Calculated properties

[MACE-MPA-0+D3(BJ) (machine-learned potential)] SiGeO4 (space group Pnc2): E_mix (ref. GeO2 and SiO2, both Pbcn) = 12.25 meV per atom